DFT results

[WC] Zr4PtSi(101) [P4/mcc, tetragonal], film thickness 4.2 Å (remark: doubtful: it includes the strain energy of another functional's geometry): specific surface energy = 2.1 J m-2
[r²SCAN+SOC] BaSrAu4 [Immm], (100) surface, 9.5 Å film (remark: doubtful: it includes the strain energy of another functional's geometry): specific surface energy = 0.8 J m-2
[DFT-r2SCAN] BaLa2Co(11-20) [P-3m1, trigonal], film thickness 10.1 Å: specific surface energy = 0.7 J m-2
[CHGNet 0.3.0 (machine-learned potential)] Sc2InN3 [C2/c], (010) surface, 4.8 Å film: specific surface energy = 1.2 J m-2
[PET-OMat-S (machine-learned potential)] Hf2ZrCoCu2Al3 [Amm2], (010) surface, 11.1 Å film: specific surface energy = 1.8 J m-2
[HISS] Ta2WMn(110) [Fm-3m, cubic], film thickness 6.6 Å (remark: doubtful: it includes the strain energy of another functional's geometry): specific surface energy = 2.1 J m-2
[HISS] HfFe4Ge6(001) [I-42m, tetragonal], film thickness 13.0 Å (remark: doubtful: it includes the strain energy of another functional's geometry): specific surface energy = 1.9 J m-2
[DFT-PBEsol] FeSeS(010) [P21/c, monoclinic], film thickness 11.0 Å: specific surface energy = 1.4 J m-2
[PET-MAD-S 1.6 (machine-learned potential)] NaInSe2(11-20) [R-3m, rhombohedral], film thickness 7.9 Å: specific surface energy = 0.4 J m-2
[r²SCAN+SOC] Ag3TeS3(001) [P21/m, monoclinic], film thickness 8.1 Å: specific surface energy = 0.3 J m-2
[r²SCAN+SOC] SrSn2Te3 [C2/m], (010) surface, 20.5 Å film: specific surface energy = 0.4 J m-2
[HISS] PtAu4Ag(110) [Cmc21, orthorhombic], film thickness 8.4 Å (remark: doubtful: it includes the strain energy of another functional's geometry): specific surface energy = 1.2 J m-2
[PET-OMAD-S (machine-learned potential)] Nb5Ru3 [P4/mmm], (110) surface, 4.5 Å film: specific surface energy = 2.2 J m-2
[vdW-DF3-opt1] Zr4Al [I4/m], (110) surface, 9.9 Å film (remark: doubtful: it includes the strain energy of another functional's geometry): specific surface energy = 2.1 J m-2
[DFT-PBEsol] Ba3Y2O6(101) [I4/mmm, tetragonal], film thickness 12.8 Å: specific surface energy = 0.6 J m-2
[PET-OMat-S (machine-learned potential)] NaCl-type cerium(III) nitride(110), film thickness 7.1 Å: specific surface energy = 1.3 J m-2